{"formula": "4H-carborundum", "case": "antisite carbon on the silicon sublattice adjacent to a native carbon interstitial (C_Si–Cᵢ), ground-state structure at each charge state q", "xc": "r2SCAN", "remark": "not checked against measurements", "charge-state +2 relaxation volume, Fermi level pinned to the valence band edge [Å^3]": 0.8, "charge-state +2 relaxation volume, Fermi level pinned to the conduction band edge [Å^3]": 1.5, "sensitivity of the defect formation energy to biaxial tensile strain in the (001) plane, charge state +2, electron chemical potential at the VBM [meV/%]": -88, "lowest slope of formation energy vs. tensile strain among defect orientations, uniaxial stress along [100], charge +2, Fermi level at the valence band maximum [meV/%]": -110, "formation energy change per unit tensile strain under [100] uniaxial stress, highest value over orientations, q = +2, EF at the valence band maximum [meV/%]": 116}
{"formula": "rutile GeO2", "sg": "P42/mnm", "case": "Nb on Ge's site, in its lowest form at each charge", "xc": "r2SCAN", "remark": "not checked against measurements", "Ω_rel at q = 0 [Å^3]": 8.3}
{"formula": "wurtzite aluminium nitride", "sg": "No. 186", "case": "germanium replacing aluminum adjacent to magnesium replacing aluminum (Ge_Al–Mg_Al), ground-state structure at each charge state q", "xc": "HSE06", "remark": "not checked against measurements", "charge-state +1 relaxation volume, Fermi level pinned to the valence band edge [Å^3]": 5.8, "charge-state +1 relaxation volume, Fermi level pinned to the conduction band edge [Å^3]": 12.8, "sensitivity of the defect formation energy to biaxial tensile strain in the (001) plane, charge state +1, electron chemical potential at the VBM [meV/%]": -59, "lowest slope of formation energy vs. tensile strain among defect orientations, uniaxial stress along [100], charge +1, Fermi level at the valence band maximum [meV/%]": -22, "formation energy change per unit tensile strain under [100] uniaxial stress, highest value over orientations, q = +1, EF at the valence band maximum [meV/%]": -20}
{"formula": "wurtzite zinc(II) oxide", "case": "selenium replacing oxygen (Se_O), ground-state structure at each charge state q", "xc": "DD-r2SCAN", "remark": "not checked against measurements", "Ω_rel at q = 0 [Å^3]": 15.5, "formation energy sensitivity to equibiaxial tensile strain in the (001) plane for the defect with charge 0, ∂E_form/∂ε [meV/%]": -145, "slope of defect formation energy vs. axial tensile strain, uniaxial stress in the [100] direction, q = 0 [meV/%]": -40}
{"formula": "diamond-cubic germanium", "sg": "No. 227", "case": "substitutional gallium dopant adjacent to a lithium interstitial defect (Ga_Ge–Liᵢ), ground-state structure at each charge state q", "xc": "r2SCAN", "Ω_rel at q = 0 [Å^3]": 7.5, "formation energy sensitivity to equibiaxial tensile strain in the (001) plane for the defect with charge 0, ∂E_form/∂ε [meV/%]": -44, "lowest slope of formation energy vs. tensile strain among defect orientations, uniaxial stress along [110], charge 0 [meV/%]": -23, "rate of change of the formation energy with uniaxial-stress tensile strain along [110], q = 0, highest value over orientations [meV/%]": -19}
{"formula": "hafnium zirconate", "sg": "No. 7", "case": "lanthanum replacing hafnium adjacent to magnesium replacing hafnium (La_Hf–Mg_Hf), ordered alloy, lowest-energy configuration for each charge state", "xc": "r2SCAN", "remark": "the pair may not be bound; not checked against measurements", "charge-state -3 relaxation volume, Fermi level pinned to the valence band edge [Å^3]": 16.5, "charge-state -3 relaxation volume, Fermi level pinned to the conduction band edge [Å^3]": 10.2, "sensitivity of the defect formation energy to biaxial tensile strain in the (001) plane, charge state -3, electron chemical potential at the VBM [meV/%]": -259, "linear coefficient of E_f(ε) for uniaxial stress in the [100] direction, ε > 0 in tension, charge state -3, εF at the VBM [meV/%]": -1}
{"formula": "boron monoarsenide", "sg": "No. 216", "case": "substitutional Y solute on the B site at a coherent (111) twin boundary, ortho-twin, in the 0 charge state", "xc": "r2SCAN (VASP)", "relaxation volume far from the fault [Å^3]": 25.3}
{"formula": "A-type lanthanum(III) oxide", "case": "germanium replacing lanthanum adjacent to silicon replacing lanthanum (Ge_La–Si_La), ground-state structure at each charge state q", "xc": "HSE06", "remark": "not checked against measurements", "Ω_rel at q = 0 [Å^3]": -5.7, "formation energy sensitivity to equibiaxial tensile strain in the (001) plane for the defect with charge 0, ∂E_form/∂ε [meV/%]": 337, "lowest slope of formation energy vs. tensile strain among defect orientations, uniaxial stress along [100], charge 0 [meV/%]": 22, "rate of change of the formation energy with uniaxial-stress tensile strain along [100], q = 0, highest value over orientations [meV/%]": 75}
{"formula": "zircon (ZrSiO₄)", "case": "aluminum replacing silicon adjacent to a hydrogen interstitial defect (Al_Si–Hᵢ), ground-state structure at each charge state q", "xc": "DD-r2SCAN", "remark": "the pair may not be bound; not checked against measurements", "charge-state -2 relaxation volume, Fermi level pinned to the valence band edge [Å^3]": 8.7, "charge-state -2 relaxation volume, Fermi level pinned to the conduction band edge [Å^3]": 0.1, "sensitivity of the defect formation energy to biaxial tensile strain in the (001) plane, charge state -2, electron chemical potential at the VBM [meV/%]": -19, "lowest slope of formation energy vs. tensile strain among defect orientations, uniaxial stress along [100], charge -2, Fermi level at the valence band maximum [meV/%]": -22, "formation energy change per unit tensile strain under [100] uniaxial stress, highest value over orientations, q = -2, EF at the valence band maximum [meV/%]": 4}
{"formula": "cubic gallium(III) antimonide", "case": "antisite gallium on the antimony sublattice (Ga_Sb), ground-state structure at each charge state q", "xc": "r2SCAN", "remark": "not checked against measurements", "charge-state -1 relaxation volume, Fermi level pinned to the valence band edge [Å^3]": -10.1, "charge-state -1 relaxation volume, Fermi level pinned to the conduction band edge [Å^3]": -32.7, "sensitivity of the defect formation energy to biaxial tensile strain in the (001) plane, charge state -1, electron chemical potential at the VBM [meV/%]": 39, "lowest slope of formation energy vs. tensile strain among defect orientations, uniaxial stress along [110], charge -1, Fermi level at the valence band maximum [meV/%]": -2, "formation energy change per unit tensile strain under [110] uniaxial stress, highest value over orientations, q = -1, EF at the valence band maximum [meV/%]": 40}
{"formula": "zinc blende cadmium(II) telluride", "case": "tellurium divacancy (V_Te–V_Te), ground-state structure at each charge state q", "xc": "DD-r2SCAN", "remark": "not checked against measurements", "Ω_rel at q = 0 [Å^3]": -36.8, "min. slope of formation energy vs. (001) biaxial tensile strain across orientational variants of the defect, charge 0 [meV/%]": 45, "(dE_f/dε_∥)_max over orientations, (001) biaxial strain, tension positive, q = 0 [meV/%]": 101, "lowest slope of formation energy vs. tensile strain among defect orientations, uniaxial stress along [110], charge 0 [meV/%]": 13, "rate of change of the formation energy with uniaxial-stress tensile strain along [110], q = 0, highest value over orientations [meV/%]": 75}
{"formula": "zirconium disilicide", "sg": "No. 63", "case": "boron interstitial defect (Bᵢ), most stable, B replaces an Si atom and kicks it out, 3 Si around B, host Si displaced off lattice sites", "xc": "r2SCAN", "remark": "rough, from a coarse k-mesh", "V_rel [Å^3]": 3.5}
{"formula": "iridium dioxide", "sg": "No. 136", "case": "chlorine interstitial defect (Clᵢ), competing low-energy geometry, Cl_O plus the kicked-out O in an off-lattice position, Cl coordination: 3 Ir + 4 O, d(Cl–nearest ideal O site) = 0.26 Å", "xc": "r2SCAN", "remark": "rough, from a coarse k-mesh", "V_rel [Å^3]": 17.6}
{"formula": "AlIr", "sg": "No. 221", "case": "Ar at a vacancy trap on the Al sublattice, Ar with 8 Ir and 6 Al neighbors", "xc": "r2SCAN", "remark": "the real crystal is probably full of vacancies, unlike this ideal one; rough, from a coarse k-mesh", "V_rel [Å^3]": 9.6}
{"formula": "wurtzite GaN", "sg": "P63mc", "case": "In on Ga's site next to interstitial Be, in its lowest form at each charge", "xc": "r2SCAN", "remark": "not checked against measurements", "charge-state +2 relaxation volume, Fermi level pinned to the valence band edge [Å^3]": 14.8, "charge-state +2 relaxation volume, Fermi level pinned to the conduction band edge [Å^3]": 26.3, "sensitivity of the defect formation energy to biaxial tensile strain in the (001) plane, charge state +2, electron chemical potential at the VBM [meV/%]": -290, "lowest slope of formation energy vs. tensile strain among defect orientations, uniaxial stress along [100], charge +2, Fermi level at the valence band maximum [meV/%]": -103, "formation energy change per unit tensile strain under [100] uniaxial stress, highest value over orientations, q = +2, EF at the valence band maximum [meV/%]": -87}
{"formula": "zinc-blende InP", "sg": "F-43m", "case": "interstitial In, in its lowest form at each charge", "xc": "r2SCAN", "charge-state +2 relaxation volume, Fermi level pinned to the valence band edge [Å^3]": 32.3, "charge-state +2 relaxation volume, Fermi level pinned to the conduction band edge [Å^3]": 59.7, "sensitivity of the defect formation energy to biaxial tensile strain in the (001) plane, charge state +2, electron chemical potential at the VBM [meV/%]": -125, "linear coefficient of E_f(ε) for uniaxial stress in the [110] direction, ε > 0 in tension, charge state +2, εF at the VBM [meV/%]": -62}
{"formula": "c-boron nitride", "case": "silicon interstitial defect (Siᵢ), in the lowest-energy configuration along its migration path", "xc": "PBEsol", "remark": "not checked against measurements", "Ω_rel at q = 0 [Å^3]": 17.7}
{"formula": "monoclinic HfO2", "sg": "P21/c", "case": "Nb on Hf's site next to Y on Hf's site, in its lowest form at each charge", "xc": "DD-r2SCAN", "remark": "not checked against measurements", "charge-state -1 relaxation volume, Fermi level pinned to the valence band edge [Å^3]": 6.4, "charge-state -1 relaxation volume, Fermi level pinned to the conduction band edge [Å^3]": 5.1}
{"formula": "monoclinic zirconium oxide", "case": "calcium replacing zirconium adjacent to chlorine replacing oxygen (Ca_Zr–Cl_O), ground-state structure at each charge state q", "xc": "HSE06", "remark": "not checked against measurements", "charge-state -1 relaxation volume, Fermi level pinned to the valence band edge [Å^3]": 10.8, "charge-state -1 relaxation volume, Fermi level pinned to the conduction band edge [Å^3]": 11.4, "sensitivity of the defect formation energy to biaxial tensile strain in the (001) plane, charge state -1, electron chemical potential at the VBM [meV/%]": -424, "linear coefficient of E_f(ε) for uniaxial stress in the [100] direction, ε > 0 in tension, charge state -1, εF at the VBM [meV/%]": -92}
{"formula": "cubic yttrium(III) oxide", "sg": "No. 206", "case": "aluminum replacing yttrium adjacent to germanium replacing yttrium (Al_Y–Ge_Y), ground-state structure at each charge state q", "xc": "r2SCAN", "remark": "not checked against measurements", "charge-state +1 relaxation volume, Fermi level pinned to the valence band edge [Å^3]": -23.6, "charge-state +1 relaxation volume, Fermi level pinned to the conduction band edge [Å^3]": -19.3, "(dE_f/dε_∥)_min over orientations, (001) biaxial strain, tension positive, q = +1, EF = E_VBM [meV/%]": 161, "maximum dE_f/dε over defect orientations for biaxial tensile strain in the (001) plane, q = +1, EF at the VBM [meV/%]": 312, "lowest slope of formation energy vs. tensile strain among defect orientations, uniaxial stress along [110], charge +1, Fermi level at the valence band maximum [meV/%]": 29, "formation energy change per unit tensile strain under [110] uniaxial stress, highest value over orientations, q = +1, EF at the valence band maximum [meV/%]": 175}
{"formula": "diamond cubic Si", "sg": "Fd-3m", "case": "Se on Si's site next to interstitial Ni, in its lowest form at each charge", "xc": "DD-r2SCAN", "charge-state +2 relaxation volume, Fermi level pinned to the valence band edge [Å^3]": 10.7, "charge-state +2 relaxation volume, Fermi level pinned to the conduction band edge [Å^3]": 5.3, "(dE_f/dε_∥)_min over orientations, (001) biaxial strain, tension positive, q = +2, EF = E_VBM [meV/%]": -95, "maximum dE_f/dε over defect orientations for biaxial tensile strain in the (001) plane, q = +2, EF at the VBM [meV/%]": -62, "lowest slope of formation energy vs. tensile strain among defect orientations, uniaxial stress along [110], charge +2, Fermi level at the valence band maximum [meV/%]": -56, "formation energy change per unit tensile strain under [110] uniaxial stress, highest value over orientations, q = +2, EF at the valence band maximum [meV/%]": -19}
{"formula": "corundum (aluminium oxide)", "case": "chlorine replacing oxygen adjacent to nitrogen replacing oxygen (Cl_O–N_O), ground-state structure at each charge state q", "xc": "r2SCAN", "remark": "not checked against measurements", "charge-state +1 relaxation volume, Fermi level pinned to the valence band edge [Å^3]": 13.8, "charge-state +1 relaxation volume, Fermi level pinned to the conduction band edge [Å^3]": 21.8}
{"formula": "niobium diboride", "sg": "No. 191", "case": "migration of the oxygen interstitial, highest-energy transition state of (001) in-plane migration, O neighboring 1 B", "xc": "r2SCAN", "remark": "the real crystal is probably full of vacancies, unlike this ideal one; rough, from a coarse k-mesh", "V_rel [Å^3]": 11.7}
{"formula": "zirconium", "sg": "No. 194", "case": "migration of the carbon interstitial, highest-energy transition state of (001) in-plane migration, C neighboring 6 Zr", "xc": "r2SCAN", "remark": "rough, from a coarse k-mesh", "V_rel [Å^3]": 5.1}